Calculated properties

Crystal & Case & Functional & Remark & Result \\
\hline
CH3Cl/θ-CuAl2(001) (Al-terminated) & - & rev-vdW-DF2 & this method missed its lab check & adsorption energy (negative values indicate binding) -0.32 eV; formation energy taking CH4(g), HCl(g) and H2(g) as reference states 0.52 eV \\
CF2 adsorbed on the bare (111) facet of Cu & coverage 1.14 per nm², intact & RPA@PBEsol//r2SCAN+rVV10 & not checked against measurements & E_ads (negative for stable adsorption) -0.92 eV \\